At the HSE06 hybrid DFT level, monoclinic PdTeSe₂ (P2/c) shows a calculated energy band gap of 0.00 eV.